First-principles data

PBEsol ΔSCF on r2SCAN+rVV10 geometries run on hydroxylated monoclinic HfO2(001), with 7.6 bridging OH per nm², F atom (bonded to C; F-C 1.32 Å; one of 2 alike) of intact adsorbed hexafluoroacetylacetone (enol), coverage 0.95 per nm² (remark: its lab check passed, but had no case like this; at best metastable, as a reacted form is lower) finished: EB(F 1s) (adsorbate-free surface E_vac = 0, calibrated to one experimental line) = 693.58 eV